First-principles data

According to scalar-relativistic LDA, an isolated neutral Mn–Tc atom pair (lowest electronic state found, classical scattering, repulsive part of the potential, vs. center-of-mass energy) (remark: not checked against measurements) has a cross section for momentum transfer at an energy of 100 eV of 3.49 Å², a cross section for momentum transfer at an energy of 300 eV of 2.31 Å², a cross section for momentum transfer at an energy of 1000 eV of 1.35 Å² and a cross section for momentum transfer at an energy of 3000 eV of 0.709 Å².
According to scalar-relativistic CCSD(T), an isolated neutral Cu–Hg atom pair (lowest electronic state found, classical scattering, repulsive part of the potential, vs. center-of-mass energy) (remark: not checked against measurements) has a cross section for momentum transfer at an energy of 100 eV of 4.70 Å² and a cross section for momentum transfer at an energy of 300 eV of 3.00 Å².
At the scalar-relativistic Hartree-Fock level, an isolated neutral Pd–Pb atom pair (lowest electronic state found, classical scattering, repulsive part of the potential, vs. center-of-mass energy) (remark: not checked against measurements) shows a cross section for momentum transfer at an energy of 100 eV of 5.81 Å², a cross section for momentum transfer at an energy of 300 eV of 3.81 Å², a cross section for momentum transfer at an energy of 1000 eV of 2.18 Å² and a cross section for momentum transfer at an energy of 3000 eV of 1.23 Å².
At the scalar-relativistic PBE0 level, an isolated neutral O–Cl atom pair (lowest electronic state found, classical scattering, repulsive part of the potential, vs. center-of-mass energy) (remark: not checked against measurements) shows a cross section for momentum transfer at an energy of 100 eV of 2.01 Å², a cross section for momentum transfer at an energy of 300 eV of 1.19 Å², a cross section for momentum transfer at an energy of 1000 eV of 0.505 Å² and a cross section for momentum transfer at an energy of 3000 eV of 0.200 Å².
At the scalar-relativistic r²SCAN level, an isolated neutral Si–Sb atom pair (lowest electronic state found, classical scattering, repulsive part of the potential, vs. center-of-mass energy) (remark: not checked against measurements; the basis may hold a barely bound electron too tightly) shows a cross section for momentum transfer at an energy of 3000 eV of 0.591 Å².
According to scalar-relativistic PBE0, an isolated pair of neutral O and Bi atoms (lowest electronic state found, classical scattering by the repulsive part of the potential, by centre-of-mass energy) (remark: not checked against measurements) has a cross section for momentum transfer at an energy of 100 eV of 3.41 Å², a cross section for momentum transfer at an energy of 300 eV of 2.06 Å², a cross section for momentum transfer at an energy of 1000 eV of 1.05 Å² and a cross section for momentum transfer at an energy of 3000 eV of 0.503 Å².
At the scalar-relativistic MP2 level, an isolated neutral Ar–Bi atom pair (lowest electronic state found, classical scattering, repulsive part of the potential, vs. center-of-mass energy) (remark: not checked against measurements) shows a cross section for momentum transfer at an energy of 100 eV of 5.08 Å², a cross section for momentum transfer at an energy of 300 eV of 3.04 Å², a cross section for momentum transfer at an energy of 1000 eV of 1.59 Å² and a cross section for momentum transfer at an energy of 3000 eV of 0.811 Å².
At the scalar-relativistic PBE0 level, an isolated neutral O–Zr atom pair (lowest electronic state found, classical scattering, repulsive part of the potential, vs. center-of-mass energy) (remark: not checked against measurements) shows a cross section for momentum transfer at an energy of 100 eV of 2.53 Å², a cross section for momentum transfer at an energy of 300 eV of 1.59 Å², a cross section for momentum transfer at an energy of 1000 eV of 0.786 Å² and a cross section for momentum transfer at an energy of 3000 eV of 0.351 Å².
According to scalar-relativistic LDA, an isolated neutral Rb–Ru atom pair (lowest electronic state found, classical scattering, repulsive part of the potential, vs. center-of-mass energy) (remark: not checked against measurements) has a cross section for momentum transfer at an energy of 100 eV of 4.61 Å², a cross section for momentum transfer at an energy of 300 eV of 3.00 Å², a cross section for momentum transfer at an energy of 1000 eV of 1.67 Å² and a cross section for momentum transfer at an energy of 3000 eV of 0.870 Å².
At the scalar-relativistic PBE0 level, an isolated pair of neutral He and Cd atoms (lowest electronic state found, classical scattering by the repulsive part of the potential, by centre-of-mass energy) (remark: not checked against measurements) shows a cross section for momentum transfer at an energy of 100 eV of 1.68 Å², a cross section for momentum transfer at an energy of 300 eV of 0.831 Å², a cross section for momentum transfer at an energy of 1000 eV of 0.347 Å² and a cross section for momentum transfer at an energy of 3000 eV of 0.127 Å².
According to scalar-relativistic PBE0, an isolated neutral Si–Ba atom pair (lowest electronic state found, classical scattering, repulsive part of the potential, vs. center-of-mass energy) (remark: not checked against measurements) has a cross section for momentum transfer at an energy of 100 eV of 4.65 Å², a cross section for momentum transfer at an energy of 300 eV of 2.65 Å², a cross section for momentum transfer at an energy of 1000 eV of 1.29 Å² and a cross section for momentum transfer at an energy of 3000 eV of 0.609 Å².
At the scalar-relativistic PBE0 level, an isolated pair of neutral F and Sr atoms (lowest electronic state found, classical scattering by the repulsive part of the potential, by centre-of-mass energy) (remark: not checked against measurements) shows a cross section for momentum transfer at an energy of 100 eV of 2.76 Å², a cross section for momentum transfer at an energy of 300 eV of 1.67 Å², a cross section for momentum transfer at an energy of 1000 eV of 0.825 Å² and a cross section for momentum transfer at an energy of 3000 eV of 0.369 Å².
According to scalar-relativistic ωB97M-V, an isolated neutral Ge–Sr atom pair (lowest electronic state found, classical scattering, repulsive part of the potential, vs. center-of-mass energy) (remark: not checked against measurements) has a cross section for momentum transfer at an energy of 100 eV of 4.44 Å², a cross section for momentum transfer at an energy of 300 eV of 2.67 Å², a cross section for momentum transfer at an energy of 1000 eV of 1.44 Å² and a cross section for momentum transfer at an energy of 3000 eV of 0.757 Å².
At the scalar-relativistic Hartree-Fock level, an isolated neutral F–Tl atom pair (lowest electronic state found, classical scattering, repulsive part of the potential, vs. center-of-mass energy) (remark: not checked against measurements) shows a cross section for momentum transfer at an energy of 100 eV of 3.51 Å², a cross section for momentum transfer at an energy of 300 eV of 2.11 Å², a cross section for momentum transfer at an energy of 1000 eV of 1.08 Å² and a cross section for momentum transfer at an energy of 3000 eV of 0.528 Å².
According to scalar-relativistic r²SCAN, an isolated neutral Sc–Os atom pair (lowest electronic state found, classical scattering, repulsive part of the potential, vs. center-of-mass energy) (remark: not checked against measurements) has a cross section for momentum transfer at an energy of 100 eV of 3.95 Å², a cross section for momentum transfer at an energy of 300 eV of 2.61 Å², a cross section for momentum transfer at an energy of 1000 eV of 1.50 Å² and a cross section for momentum transfer at an energy of 3000 eV of 0.799 Å².
According to scalar-relativistic ωB97M-V, an isolated neutral Cl–W atom pair (lowest electronic state found, classical scattering, repulsive part of the potential, vs. center-of-mass energy) (remark: not checked against measurements) has a cross section for momentum transfer at an energy of 100 eV of 4.14 Å², a cross section for momentum transfer at an energy of 300 eV of 2.57 Å², a cross section for momentum transfer at an energy of 1000 eV of 1.37 Å² and a cross section for momentum transfer at an energy of 3000 eV of 0.705 Å².
At the scalar-relativistic ωB97M-V level, an isolated pair of neutral Ca and As atoms (lowest electronic state found, classical scattering by the repulsive part of the potential, by centre-of-mass energy) (remark: not checked against measurements) shows a cross section for momentum transfer at an energy of 100 eV of 3.93 Å², a cross section for momentum transfer at an energy of 300 eV of 2.31 Å², a cross section for momentum transfer at an energy of 1000 eV of 1.12 Å² and a cross section for momentum transfer at an energy of 3000 eV of 0.557 Å².
According to scalar-relativistic LDA, an isolated neutral P–Tl atom pair (lowest electronic state found, classical scattering, repulsive part of the potential, vs. center-of-mass energy) (remark: not checked against measurements) has a cross section for momentum transfer at an energy of 100 eV of 4.16 Å², a cross section for momentum transfer at an energy of 300 eV of 2.61 Å², a cross section for momentum transfer at an energy of 1000 eV of 1.41 Å² and a cross section for momentum transfer at an energy of 3000 eV of 0.714 Å².
According to scalar-relativistic Hartree-Fock, an isolated neutral Li–In atom pair (lowest electronic state found, classical scattering, repulsive part of the potential, vs. center-of-mass energy) (remark: not checked against measurements) has a cross section for momentum transfer at an energy of 100 eV of 2.19 Å², a cross section for momentum transfer at an energy of 300 eV of 1.13 Å², a cross section for momentum transfer at an energy of 1000 eV of 0.473 Å² and a cross section for momentum transfer at an energy of 3000 eV of 0.190 Å².
At the scalar-relativistic LDA level, an isolated neutral Sn–Sb atom pair (lowest electronic state found, classical scattering, repulsive part of the potential, vs. center-of-mass energy) (remark: not checked against measurements) shows a cross section for momentum transfer at an energy of 100 eV of 5.47 Å², a cross section for momentum transfer at an energy of 300 eV of 3.61 Å², a cross section for momentum transfer at an energy of 1000 eV of 2.06 Å² and a cross section for momentum transfer at an energy of 3000 eV of 1.11 Å².
At the scalar-relativistic CCSD(T) level, a free pair of neutral argon atoms (lowest electronic state found, classical scattering, repulsive part of the potential, vs. center-of-mass energy) (remark: the same calculation in r2SCAN missed its lab check on noble gases' repulsion below 80 eV; less sure, as one determinant describes the pair poorly) shows a cross section for momentum transfer at an energy of 100 eV of 3.75 Å², a cross section for momentum transfer at an energy of 300 eV of 2.06 Å², a cross section for momentum transfer at an energy of 1000 eV of 0.895 Å² and a cross section for momentum transfer at an energy of 3000 eV of 0.384 Å².
At the scalar-relativistic Hartree-Fock level, an isolated neutral Rh–I atom pair (lowest electronic state found, classical scattering, repulsive part of the potential, vs. center-of-mass energy) (remark: not checked against measurements) shows a cross section for momentum transfer at an energy of 100 eV of 5.49 Å², a cross section for momentum transfer at an energy of 300 eV of 3.57 Å², a cross section for momentum transfer at an energy of 1000 eV of 1.99 Å² and a cross section for momentum transfer at an energy of 3000 eV of 1.08 Å².
At the scalar-relativistic PBE0 level, an isolated neutral Ge–Tc atom pair (lowest electronic state found, classical scattering, repulsive part of the potential, vs. center-of-mass energy) (remark: not checked against measurements) shows a cross section for momentum transfer at an energy of 100 eV of 4.34 Å², a cross section for momentum transfer at an energy of 300 eV of 2.72 Å², a cross section for momentum transfer at an energy of 1000 eV of 1.47 Å² and a cross section for momentum transfer at an energy of 3000 eV of 0.797 Å².
At the scalar-relativistic Hartree-Fock level, an isolated neutral C–Cd atom pair (lowest electronic state found, classical scattering, repulsive part of the potential, vs. center-of-mass energy) (remark: not checked against measurements) shows a cross section for momentum transfer at an energy of 100 eV of 2.63 Å², a cross section for momentum transfer at an energy of 300 eV of 1.51 Å², a cross section for momentum transfer at an energy of 1000 eV of 0.736 Å² and a cross section for momentum transfer at an energy of 3000 eV of 0.320 Å².
According to scalar-relativistic r²SCAN, an isolated neutral Fe–Cd atom pair (lowest electronic state found, classical scattering, repulsive part of the potential, vs. center-of-mass energy) (remark: not checked against measurements) has a cross section for momentum transfer at an energy of 100 eV of 4.30 Å², a cross section for momentum transfer at an energy of 300 eV of 2.62 Å², a cross section for momentum transfer at an energy of 1000 eV of 1.41 Å² and a cross section for momentum transfer at an energy of 3000 eV of 0.763 Å².
According to scalar-relativistic CCSD(T), an isolated neutral He–Na atom pair (lowest electronic state found, classical scattering, repulsive part of the potential, vs. center-of-mass energy) (remark: not checked against measurements) has a cross section for momentum transfer at an energy of 100 eV of 0.977 Å², a cross section for momentum transfer at an energy of 300 eV of 0.356 Å², a cross section for momentum transfer at an energy of 1000 eV of 0.111 Å² and a cross section for momentum transfer at an energy of 3000 eV of 0.0312 Å².
According to scalar-relativistic r²SCAN, an isolated pair of neutral Cr and Zr atoms (lowest electronic state found, classical scattering by the repulsive part of the potential, by centre-of-mass energy) (remark: not checked against measurements) has a cross section for momentum transfer at an energy of 100 eV of 3.61 Å², a cross section for momentum transfer at an energy of 300 eV of 2.35 Å², a cross section for momentum transfer at an energy of 1000 eV of 1.33 Å² and a cross section for momentum transfer at an energy of 3000 eV of 0.673 Å².
At the scalar-relativistic MP2 level, an isolated neutral I–Bi atom pair (lowest electronic state found, classical scattering, repulsive part of the potential, vs. center-of-mass energy) (remark: not checked against measurements) shows a cross section for momentum transfer at an energy of 100 eV of 6.41 Å² and a cross section for momentum transfer at an energy of 300 eV of 4.14 Å².
According to scalar-relativistic PBE0, an isolated pair of neutral C and Ir atoms (lowest electronic state found, classical scattering by the repulsive part of the potential, by centre-of-mass energy) (remark: not checked against measurements) has a cross section for momentum transfer at an energy of 100 eV of 2.53 Å², a cross section for momentum transfer at an energy of 300 eV of 1.60 Å², a cross section for momentum transfer at an energy of 1000 eV of 0.812 Å² and a cross section for momentum transfer at an energy of 3000 eV of 0.381 Å².
According to scalar-relativistic LDA, an isolated neutral Al–Pt atom pair (lowest electronic state found, classical scattering, repulsive part of the potential, vs. center-of-mass energy) (remark: not checked against measurements) has a cross section for momentum transfer at an energy of 100 eV of 3.83 Å², a cross section for momentum transfer at an energy of 300 eV of 2.40 Å², a cross section for momentum transfer at an energy of 1000 eV of 1.26 Å² and a cross section for momentum transfer at an energy of 3000 eV of 0.635 Å².
According to scalar-relativistic Hartree-Fock, an isolated neutral Zn–Lu atom pair (lowest electronic state found, classical scattering, repulsive part of the potential, vs. center-of-mass energy) (remark: not checked against measurements) has a cross section for momentum transfer at an energy of 100 eV of 4.36 Å², a cross section for momentum transfer at an energy of 300 eV of 2.75 Å², a cross section for momentum transfer at an energy of 1000 eV of 1.58 Å² and a cross section for momentum transfer at an energy of 3000 eV of 0.889 Å².
At the scalar-relativistic MP2 level, an isolated neutral Sc–Cu atom pair (lowest electronic state found, classical scattering, repulsive part of the potential, vs. center-of-mass energy) (remark: not checked against measurements; less sure, as one determinant describes the pair poorly) shows a cross section for momentum transfer at an energy of 100 eV of 3.18 Å², a cross section for momentum transfer at an energy of 300 eV of 1.91 Å², a cross section for momentum transfer at an energy of 1000 eV of 1.02 Å² and a cross section for momentum transfer at an energy of 3000 eV of 0.520 Å².